AsAuC2Mn4 in P-6m2, neutral Mn-site vacancy (site 2 of 2), 32 atoms per supercell / HISS / density of states within about 0.4 eV of the Fermi level 0.344 states/eV per atom / spin polarisation near the Fermi level -6.13 % / net spin moment of the cell 47.58 μB / largest spin moment on one atom 3.449 μB
Cl6Cs2FeLi in Fm-3m / HSE (remark: not the ground state) / magnetic moment 0.5 μB per atom
Y2Ni2Ga in Immm, (010) surface, 10.6 Å film / r2SCAN+rVV10 / work function 3.8 eV
tetragonal N3Nb4, B-for-N substitution (site 2 of 2), on 1 of 15 sublattice sites / r²SCAN / density of states within about 0.4 eV of the Fermi level 0.407 states/eV per atom
SnVPtS6 in Cm / PET-OMat-S (machine-learned potential) (remark: doubtful: it includes the strain energy of another functional's geometry) / formation energy -0.5 eV per atom
Fe5Ge3 in P63/mcm, Ni-for-Fe substitution (8-fold site), on 1 of 20 sublattice sites / HSE / substitution energy -0.5 eV
CuSb2U in P4/nmm / rMS-RPBEl / magnetic moment 0.6 μB per atom
VIr3In2 in P4/mmm, (101) surface, 8.4 Å film / GGA-PBEsol / surface energy 2.1 J/m²
GdPt2Si2 in P4/nmm, (100) facet, film thickness 8.3 Å / GGA-PBEsol / density of states within about 0.2 eV of the Fermi level 0.443 states/eV per atom / spin polarisation near the Fermi level -20.19 % / largest spin moment on one atom 6.971 μB
Ba2GeO2Te2 in P21/m, (010) facet, film thickness 15.9 Å / r²SCAN / surface energy 0.3 J/m²
I3InMn in C2/m, (110) facet, film thickness 8.5 Å / PBEsol+DMFT (remark: not the ground state) / calculated band gap 3.1 eV
CrRh2, slab cut parallel to the (10-10) plane, ~12 Å thick, outermost Rh replaced by Pd / r²SCAN / density of states within about 0.2 eV of the Fermi level 1.011 states/eV per atom / spin polarisation near the Fermi level 49.19 % / largest spin moment on one atom 3.452 μB
InNa3O8P2 in C2/m, N-for-O substitution (site 3 of 3), on 1 of 24 sublattice sites / GGA-PBEsol / calculated gap between filled and empty levels 0.676 eV
Mo10NbTa3Ti2 in Pmmm / MACE-MPA-0 (machine-learned potential) / volume 16 Å³ per atom
Ge9Si in Cm, Ga substituting for Ge (site 4 of 9), 1 in 45 / HSE / calculated widest gap near the Fermi level 0.784 eV / calculated gap between filled and empty levels 0.000 eV
pyrite palladium pernitride in Pa-3, (001) facet, film thickness 9.7 Å / HISS / calculated smallest direct gap 0.715 eV
RuSbAs in P21/c / r²SCAN / formation energy -0.4 eV per atom
FeIrTi2 in P4/mmm, (110) facet, film thickness 4.2 Å / GGA-PBEsol / surface energy 2.3 J/m²
AgAl2SiSr in Imm2, (010) facet, film thickness 4.4 Å / r²SCAN / density of states within about 0.2 eV of the Fermi level 0.230 states/eV per atom
N5ScZr4 in I4/m / HSE / calculated band gap 0.0 eV
MoV5 in P-3m1 / GGA-PBEsol / density of states within about 0.4 eV of the Fermi level 1.378 states/eV per atom
Cu2GeS2Se in Imm2, (010) facet, film thickness 5.6 Å / r2SCAN+D3(BJ) / ionization energy 5.0 eV
In2Pt5 in Cccm, (110) facet, film thickness 11.9 Å / r²SCAN / work function 4.8 eV
Cu3Se2Te2V in Cmm2, P-for-Te substitution, on 1 of 8 sublattice sites / vdW-DF2 (remark: doubtful: it includes the strain energy of another functional's geometry) / substitution energy 0.4 eV
Mo4Ge3Si5 in P4mm / HSE / density of states within about 0.4 eV of the Fermi level 0.074 states/eV per atom
Pd2Pt6Ru in Immm / PET-OMat-S (machine-learned potential) / bulk modulus 221 GPa
Al4Ni3Ru in P4/mmm, (110) facet, film thickness 8.3 Å / r2SCAN+rVV10 / work function 4.9 eV
Pd8Pt2Rh in C2/m / PET-MAD-S 1.6 (machine-learned potential) / formation energy 0.0 eV per atom
N3TaZr in Pnma, (001) facet, film thickness 12.0 Å / r²SCAN / ionization energy 5.2 eV
NiPdSrZn in R3m, neutral Pd-on-Ni antisite defect, 32-atom cell, μ_i = μ_i(pure element) / r²SCAN / formation energy -0.9 eV
Cd3S5Zn2 in C2, (100) facet, film thickness 4.5 Å / r2SCAN+D4 (remark: doubtful: it includes the strain energy of another functional's geometry) / surface energy 0.8 J/m²
BeMgP4Sn2 in I-4 / mBEEF / formation energy -0.3 eV per atom